Computed values

According to DFT (LDA), NiCuH6 (nickel copper hydride) in #148 has a calculated bandgap of 0.00 eV.
At the MS2 level, SnSe in Pm-3m (on the lattice of SnTe) shows a DOS near EF (about ±0.2 eV) of 0.485 states/eV per atom and an average Fermi velocity of 5.842 10⁵ m/s.
According to HSE06+BSE, PbP2O6F2 in #147 has a binding energy of the lowest zero-momentum exciton of 1.806 eV, an E_opt (first bright exciton) of 3.007 eV and an index of refraction n at a wavelength of 589 nm accounting for electron-hole attraction of 1.831.
According to DFT-HSE06, MnZnGa4O8 (manganese zinc gallium oxide) in #216 (under biaxial strain of -2% in the (111) plane) has a max. atomic spin moment ms of 4.511 μ_B.
According to r²SCAN+D3(BJ), Xe in #229 (+3.6% shear, axes [001] and [110]) has a ΔE vs. the undeformed cell of 0.821 meV/atom and a tangential stress of 0.116 GPa.
At the PET-OMAD-S (machine-learned potential) level, Ti4CdSiC2 in P-6m2 shows a stiffness matrix element C44 of 64.68 GPa, a Voigt-Reuss-Hill Poisson ratio ν_VRH of 0.253, a longitudinal sound velocity vl (polycrystalline) of 6.583 km s⁻¹, a transverse sound velocity vt of the polycrystalline aggregate of 3.785 km s⁻¹ and a ΘD (elastic) of 525.0 K.
At the DFT-HSE06 level, Ga3In4As4Sb3 in #160 (biaxially strained by +2% in the (0001) plane, cell otherwise fixed) shows a calculated minimum vertical band gap of 0.195 eV.
According to DFT-r2SCAN, KMg4Sb3 in R-3m has a formation energy per atom of -0.59 eV per atom.